Calculated properties

Task: estimate the evGW0 result for liberite (lithium beryllium silicate).
Answer: computed electronic band gap 10.16 eV